Computed values

## (001)-oriented ScTaGa surface [P4/nmm, tetragonal], film 14.9 angstroms in thickness
PBEsol+SOC results
surface energy γ: 1.03 J/m2

## (001)-oriented NbMoSi surface [Pnma, orthorhombic], film 12.0 angstroms in thickness
PET-MAD-S 1.6 (machine-learned potential) results
surface energy γ: 2.72 J/m2

## CdZnSSe [Pmn21], (100) surface, 14.2 Å film
DFT (r2SCAN) results
surface energy γ: 0.39 J/m2

## (010)-oriented ZnSn4 surface [Ccce, orthorhombic], film 11.8 angstroms in thickness
hybrid DFT (HSE06) results
remark: doubtful: it includes the strain energy of another functional's geometry
surface energy γ: 0.44 J/m2

## (010)-oriented ZrTiMo2C4 surface [C2/m, monoclinic], film 4.6 angstroms in thickness
PET-OMat-S (machine-learned potential) results
surface energy γ: 2.82 J/m2

## Rh2Pd7 [P-31m], (10-10) surface, 4.1 Å film
hybrid DFT (HSE06) results
remark: doubtful: it includes the strain energy of another functional's geometry
surface energy γ: 1.71 J/m2

## (001)-oriented SrN surface [C2/m, monoclinic], film 19.9 angstroms in thickness
r2SCAN+D3(BJ) results
surface energy γ: 0.71 J/m2

## (100)-oriented Pt2Pd8Bi surface [C2/m, monoclinic], film 20.7 angstroms in thickness
PET-OMAD-S (machine-learned potential) results
surface energy γ: 2.12 J/m2

## Nb3Rh7 [C2/m], (100) surface, 20.6 Å film
r2SCAN+D3(BJ)-ATM results
surface energy γ: 2.75 J/m2

## (0001)-oriented Ba3CrN3 surface [P63/m, hexagonal], film 10.8 angstroms in thickness
SevenNet-0 (machine-learned potential) results
surface energy γ: 0.24 J/m2

## (10-10)-oriented Cu7Zn2 surface [P-62m, hexagonal], film 18.0 angstroms in thickness
DFT (r2SCAN) results
surface energy γ: 1.46 J/m2

## CaAuGa [Imm2], (100) surface, 9.0 Å film
PET-OMat-S (machine-learned potential) results
surface energy γ: 0.83 J/m2